Simulation summary

[WC] CSi6Sn in Pm, (100)-plane biaxial strain: -2.25%: volume = 17.7 Å³/atom
[DFT-PBEsol] CaS3Sn2SrTe in Pm: volume = 27.0 Å³/atom